First-principles data

Calculations on the band of the Hf-O stretch of O bonded to two Al and Hf (mixed with the Al-O stretch of O bonded to two Al and Hf; one mode per cell) at the reacting site before the step O-H* + O-HfCl3* → (O)2HfCl2* + HCl (earlier: HfCl4 binds at O-H and loses Cl as HCl) on hydroxyl-covered (0001) face of alpha-Al2O3 with 15.3 bridged OH groups/nm² (supercell cross-section 1.4 nm²) with rev-vdW-DF2 yield a ⟨d⟩ of the stretching bonds of 1.990 Å.

Calculations on an As-for-O substitution in m-zirconium oxide (oxygen site having 3 zirconium neighbours, mean distance 2.09 Å, excess of spin-up over spin-down worth 0 μB at charge +1 and 1 μB at charge 0, charge +1 relaxed to a metastable form) with r²SCAN (remark: it has rearranged away from the named sites; a lower electronic state was found; one charge is never the lowest (negative U); the carrier changes its orbital on the way; such barriers missed their lab check, and real ones can be far lower) yield an electron capture barrier from Marcus theory (initial charge state +1) of 0.00 eV.

Calculations on Cs adatom on free-standing 1T-phase PtSe2 monolayer with a single Pt monovacancy (at the site where it settles coming from above, 47 atoms per repeat unit of the sheet) with r²SCAN+rVV10 yield a top filled electronic level, measured from the vacuum level on the side where the atom sits of -3.80 eV and an E_LUMO − E_vac (atom side) of -3.51 eV.

With RPBE on PBEsol geometries, we obtain for Pd solute substituting for Pt at the 60° dislocation with Burgers vector 1/2⟨110⟩ in platinum (Fm-3m) (b = 1/2⟨110⟩, ξ ∥ ⟨110⟩, (111) glide plane, defect repeated periodically every 8.3 Å along the line) (remark: the same calculation in r2SCAN missed its lab check in other metals) an E_b to the dislocation, positive if attractive of 0.06 eV.

Calculations on AlH3(N(CH3)3) adsorbed on Ru(0001) precovered with 3.1 Me-amd per nm² (1.59 nm² cell, Me-amd: N,N'-dimethylacetamidinate) with optB88-vdW//rev-vdW-DF2 (remark: the same calculation in rev-vdW-DF2 missed its lab check on clean surfaces; it may split as it lands; the clean surface's cell may differ in width) yield an adsorption energy penalty vs. the clean surface (positive = weaker binding) of 1.84 eV.

With LDA, we obtain for Er-doped polar orthorhombic HfO2 (Pca2₁) with Er on 6.25% of cation sites and charge-compensating vacancies on 1.56% of O sites ((111) film, biaxial strain ε = -2%, one Hf30Er2O63 quasirandom cell, lowest-lying unconstrained +P to −P path found, 32 f.u.) (remark: not checked against measurements) a transition-state energy for polarization switching, relative to the initial polar state of 35.3 meV per formula unit.

With r²SCAN + transition-state theory with a kT/h prefactor, we obtain for an O vacancy near the interface of SiO2 on Si0.75Ge0.25(001) strained to Si (2.0 Å into the amorphous SiO2 from interface 1, total charge +1, reaction: among the atoms of Si-H-Si, a step that breaks Si-H and forms Si-Si and O-H) (remark: one path at one site in one model; a more direct path may be much lower; not checked against measurements) a base-10 logarithm of the zero-point-corrected forward rate in s⁻¹ at 125 °C of -20.4 and a base-10 logarithm of the zero-point-corrected forward rate in s⁻¹ at 400 °C of -6.6.

With LAK on r²SCAN geometries, we obtain for an In atom (bonded to 6 O at 2.07 to 2.36 Å) in amorphous In-Ga oxide (In:Ga = 3:1) (defect-free, quenched sample 8) (remark: such values missed their lab check, which had only other elements; a learned potential made the glass) a ¹¹⁵In C_Q of 246 MHz.

With PBEsol on HSE06 geometries, we obtain for the F-F pair (F_O–F_O) in rutile (titania) (charge +1, spin 1/2, about C1 symmetry, nucleus: Ti with 6 O at 1.86 to 2.03 Å, 2.87 Å from the atom with the most spin) (remark: this charge is never the stable one) a site spin magnetisation (Voronoi-cell integration) of 0.111 electrons.

Calculations on a substitutional Au impurity in germanium-I (ground-state structure at each charge state q) with HSE (remark: the spin is unsure) yield a formation energy change ΔE_form at the VBM for defect charge +1 and a -1.5% hydrostatic change in cell volume of 25 meV, a formation energy change ΔE_form at the VBM for defect charge +1 and a +1.5% hydrostatic change in cell volume of -25 meV, an E_f(ε) − E_f(0) for charge state q = +1 with E_F at the VBM, biaxial strain ε = -2% in the (001) plane, most favorable orientation of -196 meV, an E_f(ε) − E_f(0) for charge state q = +1 with E_F at the VBM, biaxial strain ε = +2% in the (001) plane, most favorable orientation of -27 meV, a change in defect formation energy at -1% strain under uniaxial stress along [110] for charge state +1, most favorable orientation, Fermi level at the VBM of 3 meV and a change in defect formation energy at +1% strain under uniaxial stress along [110] for charge state +1, most favorable orientation, Fermi level at the VBM of -26 meV.

With r²SCAN on r²SCAN+rVV10 geometries, we obtain for an O atom (bonded to 2 H, and to Cu of the surface) of intact adsorbed H2O on clean Cu(100) surface (adsorbed at an areal density of 0.99/nm²) a ground-state Bader charge of O of -1.26 e, a Bader charge on core-ionised O, counting the hole's positive charge of -1.27 e and a Bader electron gain ΔN of the adsorbate in response to core ionization (overestimates the transferred charge) of 0.57.

With PBE0-D3(BJ)/SMD//B3LYP-D4, we obtain for the aqueous cleavage of the Sn-O bond of Sn(OH)3-OSn(OH)3 (a cluster model of SnO2) by HF (6 further explicit waters, etchant at 1 mol/L, a path on which the metal first binds the new group) (remark: this method missed its lab check; includes the metal's uptake of water; the metal may hold too few waters; forms with a further bridge, which can be much lower, were left out) a relative Gibbs energy of the pre-reactive complex (25 °C, separated reactants as zero) of -95.6 kJ/mol, a free energy of activation from the separated reactants to the first transition state at 25 °C (Sn–F bond formation with 2 hydrogen transfers) of -56.6 kJ/mol, a Gibbs free energy of the first intermediate (bond intact, new non-water ligand on the metal) relative to the separated reactants at 25 °C of -120.4 kJ/mol, a Gibbs free energy change at 25 °C from the separated reactants to the second intermediate, with the bond intact and a new non-water ligand on the metal center of -74.7 kJ/mol and a G_rel of the product complex (25 °C, reference: infinitely separated reactants) of -97.5 kJ/mol.

With r²SCAN ΔSCF, we obtain for Nb on Hf's site next to interstitial N in monoclinic HfO2 (P21/c) (charge +2, atom: O with 1 N at 1.44 Å, 2 Hf at 2.16 to 2.41 Å and 1 Nb at 2.19 Å, 1.4 Å from the defect) (remark: such values missed their lab check) an O 1s XPS chemical shift vs. the equivalent site in the defect-free crystal of 2.88 eV, an O 1s XPS chemical shift vs. the mean of all oxygen sites in the defect-free crystal of 2.64 eV, an initial-state component of the oxygen 1s XPS chemical shift, referenced to the same crystallographic site in the defect-free host of 3.00 eV and a core-hole screening component of the oxygen 1s XPS chemical shift vs. the same crystallographic site in the defect-free crystal of -0.12 eV.

With HSE, we obtain for extra O atom at an interstitial site near the amorphous ZrO2/amorphous SiO2 interface (0.4 Å past interface 1 into the amorphous ZrO2, for q = +2 bound to 1 O + 1 Zr, for q = -2 bound to 1 Si + 1 Zr) (remark: one site in one model; a metastable level; includes a wider rearrangement of the stack; not converged with the cell's size; this method missed its lab check; includes rebonding) a charge transition level above the a-ZrO2 VBM for -1 → -2, at the fixed geometry of the initial charge state of 2.92 eV, a reorganisation energy released in charge state -2 after vertical charge transition from -1 of 1.80 eV and a mass-weighted distortion ΔQ (-1/-2) of 9.7 amu^½ Å.

With r²SCAN, we obtain for a Ni-for-Dy substitution in bixbyite dysprosium(III) oxide (8a site, CN = 6 (O), d_avg = 2.28 Å) a number of unpaired non-4f electrons (q = +1) of 0.0, a number of unpaired non-4f electrons (q = 0) of 1, a number of unpaired non-4f electrons (q = -1) of 2, a number of unpaired non-4f electrons (q = -2) of 1 and a number of unpaired non-4f electrons (q = -3) of 0.0.

Calculations on a regular Sn-Al bond with added H (charge +1; 0.3 Å into the SnO from the interface; nearest its centre are Al at 1.3 Å, O at 1.7 Å and H at 1.8 Å) in a stack of a-Al2O3/SnO(001) with PBEsol on HSE06+D3(BJ) geometries (remark: atoms' shifts narrowly missed their lab check; one small model of the interface; the passivant doesn't stay bonded at the defect; the named bond stays whole, and another breaks) yield a defect-induced O 1s core-level binding-energy shift without final-state effects, for an individual atom 3.7 Å from the defect centre of 0.09 eV, a defect-induced O 1s core-level binding-energy shift without final-state effects, for an individual atom 3.8 Å from the defect centre of 0.28 eV, a defect-induced Al 2p core-level binding-energy shift without final-state effects, for an individual atom 3.9 Å from the defect centre of 0.36 eV, a defect-induced Al 2p core-level binding-energy shift without final-state effects, for an individual atom 4.1 Å from the defect centre of 0.62 eV, a defect-induced O 1s core-level binding-energy shift without final-state effects, for an individual atom 4.2 Å from the defect centre of 0.19 eV and a defect-induced Sn 3d core-level binding-energy shift without final-state effects, for an individual atom 4.3 Å from the defect centre of 0.09 eV.